Crystal	Symmetry	System	Theory	Remark	Result
AuBi₃Na₂S₈Zr	No. 12	-	WC	-	directionally averaged hole effective mass (harmonic mean) 0.370 m_e
barium metaniobate	No. 51	-1.2% (001) biaxial strain	DFT (PBEsol)	-	directionally averaged hole effective mass (harmonic mean) 1.791 m_e; E_strained − E_unstrained 4.295 meV atom⁻¹; average in-plane stress (tensile positive) -4.026 GPa
BiO₆Pb₂Ta	No. 12	-	DFT (PBEsol)	-	directionally averaged hole effective mass (harmonic mean) 0.473 m_e
C₁₃H₁₂Cl₂N₂OZn	No. 2	P = 2 GPa	r2SCAN+D3(BJ)	doubtful	directionally averaged hole effective mass (harmonic mean) 4.206 m_e
wolframite-type gallium tantalate	-	+1% (001) biaxial strain	hybrid DFT (HSE06)	doubtful	directionally averaged hole effective mass (harmonic mean) 1.322 m_e
Cs2RbLaF6	Fm-3m	-	DFT (PBEsol)	doubtful	directionally averaged hole effective mass (harmonic mean) 1.746 m_e
InN₂Sc	No. 156	-3.6% strain along [0001], no Poisson relaxation	r2SCAN+rVV10	-	directionally averaged hole effective mass (harmonic mean) 0.608 m_e
AlBaLaO₄	No. 74	-	DFT (r2SCAN)	-	directionally averaged hole effective mass (harmonic mean) 1.620 m_e
NaYCo4O8	F-43m	-1% biaxial strain in the (001) plane	DFT (r2SCAN)	doubtful	directionally averaged hole effective mass (harmonic mean) 6.706 m_e
Sb3Cl14Br	I4/m	-	DFT (PBEsol)	doubtful	directionally averaged hole effective mass (harmonic mean) 4.487 m_e
Cd2Mg3S3Se2	Imm2	-1.6% biaxial strain in the (010) plane	optB88-vdW	-	directionally averaged hole effective mass (harmonic mean) 0.505 m_e
orthorhombic barium titanate	-	+1.5% shear deformation between [010] and [100]	vdW-DF-C09	-	directionally averaged hole effective mass (harmonic mean) 1.144 m_e; E_strained − E_unstrained 1.182 meV atom⁻¹; shear stress 1.960 GPa
Pb2HfTiO6	P4/mmm	-	MGGAC	-	directionally averaged hole effective mass (harmonic mean) 0.449 m_e
Mg2HgZnSe3S	Cm	at 3 GPa	DFT (r2SCAN)	-	directionally averaged hole effective mass (harmonic mean) 0.391 m_e
BaGa2P2O7	R32	on the lattice of BaGa2B2O7	N12	doubtful: a control may not isolate what it is meant to, or may not be quite as described	directionally averaged hole effective mass (harmonic mean) 1.955 m_e
Cd₅SeTe₄	No. 82	-	WC	-	directionally averaged hole effective mass (harmonic mean) 0.131 m_e